Computed values

Pt(111) (clean surface), tetrakis(dimethylamido)hafnium adsorbed on a full inhibitor layer of bis(dimethylamino)dimethylsilane (bound by SiMe2(NMe2)2 → SiC6H17N2* + ½ H2; 1.2 per nm²), supercell area of 1.67 nm² / r2SCAN+rVV10 / shortest distance from the molecule's Hf to the surface's Pt: 2.89 Å / shortest distance from the molecule's N to the surface's Pt: 2.08 Å / z(Hf, precursor) − z(top heavy atom, undisturbed layer): -1.9 Å / net charge of the adsorbed molecule by Bader charge analysis: 0.29 e